Calculated properties

wurtzite AlN with Mg on 12.5% of the cation sites and Mo on 4.17% of the cation sites, stress-free, one quasi-random Al40Mg6Mo2N48 cell, uniform polarization reversal through the layered hexagonal structure by HSE06 on r2SCAN+rVV10 geometries (remark: not checked against measurements) -> ΔEsw (switching barrier) 136.6 meV per formula unit
O-doped wurtzite Ga₀.₇₅Sc₀.₂₅N with O on 12.5% of anion sites and charge-compensating vacancies on 4.17% of cation sites, stress-free, one quasi-random Ga34Sc12N42O6 cell, uniform polarization reversal through the layered hexagonal structure by LDA (remark: not checked against measurements) -> ΔEsw (switching barrier) 221.5 meV per formula unit, total energy change on polarization reversal with the dopant configuration frozen 6.8 meV per formula unit
polar Pca2₁ ZrO₂ containing Sc on 6.25% of cation sites together with compensating O-site vacancies on 1.56% of O sites, (001) film at 0% biaxial strain, one quasi-random Zr30Sc2O63 cell, uniform polarization reversal with the polar and spacer layers swapping roles by GGA-PBEsol (remark: not checked against measurements) -> ΔEsw (switching barrier) 35.6 meV per formula unit, total energy change on polarization reversal with the dopant configuration frozen 13.0 meV per formula unit, half of the polarisation reversal 2P_s along the c-axis 49.8 μC cm⁻²
polar Pca2₁ Hf₀.₅Zr₀.₅O₂ containing Gd on 6.25% of cation sites together with compensating O-site vacancies on 1.56% of O sites, (111) film at -1% biaxial strain, one quasi-random Hf15Zr15Gd2O63 cell, lowest unconstrained path found for polarization reversal in 32 formula units by HSE06 on r2SCAN+rVV10 geometries (remark: not checked against measurements) -> ΔEsw (switching barrier) 39.7 meV per formula unit